formula & space group & experiment & method & result \\
\hline
Ti$_{3}$Mn$_{5}$O$_{16}$ & Cm & - & r2SCAN+U shifted to the HSE06 gap & refractive index n (λ → ∞) 2.44; clamped-ion dielectric permittivity ε(∞) 5.96; real refractive index (589 nm) 2.58; long-wavelength refractive-index anisotropy 0.117; birefringence (λ = 589 nm) 0.124; constringence 13 \\
ScNaKF$_{5}$ & C2/c & - & r2SCAN shifted to the HSE06 gap & refractive index n (λ → ∞) 1.39; clamped-ion dielectric permittivity ε(∞) 1.93; real refractive index (589 nm) 1.39; long-wavelength refractive-index anisotropy 0.025; birefringence (λ = 589 nm) 0.027; constringence 82 \\
VCaRbS$_{4}$ & P2$_{1}$/m & - & r2SCAN+rVV10 shifted to the HSE06 gap & refractive index n (λ → ∞) 2.33; clamped-ion dielectric permittivity ε(∞) 5.44; real refractive index (589 nm) 2.58; long-wavelength refractive-index anisotropy 0.091; birefringence (λ = 589 nm) 0.158; absorption threshold for vertical transitions at α = 1 μm⁻¹ 2.69 eV \\
α-BaZn2As2 & Pnma & - & r2SCAN shifted to the HSE06 gap & refractive index n (λ → ∞) 3.46; clamped-ion dielectric permittivity ε(∞) 12.0; real refractive index (589 nm) 4.17; long-wavelength refractive-index anisotropy 0.115; birefringence (λ = 589 nm) 0.478; absorption threshold for vertical transitions at α = 1 μm⁻¹ 1.44 eV \\
K2AmF7 & C2/c & - & r2SCAN shifted to the HSE06 gap & refractive index n (λ → ∞) 1.75; clamped-ion dielectric permittivity ε(∞) 3.06; real refractive index (589 nm) 1.91; long-wavelength refractive-index anisotropy 0.067; birefringence (λ = 589 nm) 0.055; absorption threshold for vertical transitions at α = 1 μm⁻¹ 2.38 eV \\
Np$_{2}$CeCa$_{3}$N$_{6}$ & C2/m & - & r2SCAN shifted to the HSE06 gap & refractive index n (λ → ∞) 2.95; clamped-ion dielectric permittivity ε(∞) 8.69; real refractive index (589 nm) 2.66; long-wavelength refractive-index anisotropy 0.458; birefringence (λ = 589 nm) 0.256; absorption threshold for vertical transitions at α = 1 μm⁻¹ 1.36 eV \\
TaMn$_{2}$Ba$_{3}$O$_{9}$ & C2/m & - & r2SCAN+U shifted to the HSE06 gap & refractive index n (λ → ∞) 2.58; clamped-ion dielectric permittivity ε(∞) 6.64; long-wavelength refractive-index anisotropy 0.537; birefringence (λ = 589 nm) 0.511; absorption threshold for vertical transitions at α = 1 μm⁻¹ 1.79 eV; calculated energy difference ΔE (absorption onset minus band gap) 0.03 eV \\
CuC$_{6}$N$_{2}$H$_{4}$SCl & Ima2 & - & r2SCAN+rVV10 shifted to the HSE06 gap & refractive index n (λ → ∞) 2.16; clamped-ion dielectric permittivity ε(∞) 4.67; real refractive index (589 nm) 2.27; long-wavelength refractive-index anisotropy 0.616; birefringence (λ = 589 nm) 0.756; absorption threshold for vertical transitions at α = 1 μm⁻¹ 1.78 eV \\
RhCuS$_{2}$ & R$\bar{3}$m & - & r2SCAN shifted to the HSE06 gap & refractive index n (λ → ∞) 3.18; clamped-ion dielectric permittivity ε(∞) 10.1; real refractive index (589 nm) 3.87; long-wavelength refractive-index anisotropy 0.060; birefringence (λ = 589 nm) 0.339; absorption threshold for vertical transitions at α = 1 μm⁻¹ 2.23 eV \\
SbTeCl & P3m1 & - & r2SCAN+rVV10 shifted to the HSE06 gap & refractive index n (λ → ∞) 3.20; clamped-ion dielectric permittivity ε(∞) 10.2; real refractive index (589 nm) 4.07; long-wavelength refractive-index anisotropy 0.371; birefringence (λ = 589 nm) 0.778; absorption threshold for vertical transitions at α = 1 μm⁻¹ 1.92 eV \\
ScCuSe$_{2}$ & P2/m & - & r2SCAN shifted to the HSE06 gap & refractive index n (λ → ∞) 3.09; clamped-ion dielectric permittivity ε(∞) 9.52; real refractive index (589 nm) 4.07; long-wavelength refractive-index anisotropy 0.052; birefringence (λ = 589 nm) 0.287; absorption threshold for vertical transitions at α = 1 μm⁻¹ 1.85 eV \\
Na6MnO4 & P63mc & - & r2SCAN+U shifted to the HSE06 gap & refractive index n (λ → ∞) 1.73; clamped-ion dielectric permittivity ε(∞) 3.01; real refractive index (589 nm) 1.88; long-wavelength refractive-index anisotropy 0.033; birefringence (λ = 589 nm) 0.066; absorption threshold for vertical transitions at α = 1 μm⁻¹ 1.94 eV \\
CaMn2O4 & Fddd & CaMn2O4 (marokite, Pbcm): refractive index = 2.07 (at 589 nm, least principal value) & r2SCAN+U shifted to the HSE06 gap & refractive index n (λ → ∞) 2.04; clamped-ion dielectric permittivity ε(∞) 4.16; real refractive index (589 nm) 2.10; long-wavelength refractive-index anisotropy 0.317; birefringence (λ = 589 nm) 0.353; constringence 25 \\
KBr2F8 & C2/m & - & r2SCAN+rVV10 shifted to the HSE06 gap & refractive index n (λ → ∞) 2.19; clamped-ion dielectric permittivity ε(∞) 4.82; real refractive index (589 nm) 2.28; long-wavelength refractive-index anisotropy 0.974; birefringence (λ = 589 nm) 0.992; absorption threshold for vertical transitions at α = 1 μm⁻¹ 1.35 eV \\
Nd$_{4}$Si$_{2}$O$_{7}$Se$_{3}$ & I4$_{1}$/amd & - & r2SCAN shifted to the HSE06 gap & refractive index n (λ → ∞) 2.27; clamped-ion dielectric permittivity ε(∞) 5.17; real refractive index (589 nm) 2.38; long-wavelength refractive-index anisotropy 0.012; birefringence (λ = 589 nm) 0.012; constringence 16 \\
OsTl$_{2}$Br$_{2}$Cl$_{4}$ & C2/m & - & r2SCAN+rVV10 shifted to the HSE06 gap & refractive index n (λ → ∞) 2.27; clamped-ion dielectric permittivity ε(∞) 5.14; real refractive index (589 nm) 2.38; long-wavelength refractive-index anisotropy 0.107; birefringence (λ = 589 nm) 0.152; absorption threshold for vertical transitions at α = 1 μm⁻¹ 1.46 eV \\